formula  symmetry  case  functional  remark  result
CdTe  F-43m  90° Shockley partial, Burgers vector 1/6⟨112⟩, line along ⟨110⟩, glide plane (111), lowest core structure found, dipole array with cores 21 Å apart  r²SCAN  not checked against measurements; the cell has little or no gap, so it may not be converged  smallest bond angle (at the Te core) 99 degrees; largest bond angle (at the Te core) 123 degrees
zinc selenide  F4̄3m  perfect 60° dislocation, b = 1/2⟨110⟩, line direction ⟨110⟩, slip plane (111), lowest-energy core found, periodic dislocation dipole, core separation 19 Å  r²SCAN  not checked against measurements; the cell has little or no gap, so it may not be converged  smallest bond angle (at the Zn core) 57 degrees; largest bond angle (at the Zn core) 150 degrees
gallium antimonide  F4̄3m  Frank partial of interstitial type, b = 1/3⟨111⟩, line direction ⟨110⟩, stacking fault on (111), lowest-energy core structure found, dislocation dipole array with core separation 22 Å  r²SCAN  not checked against measurements; the cell has little or no gap, so it may not be converged  smallest bond angle (at the Ga core) 80 degrees; largest bond angle (at the Ga core) 137 degrees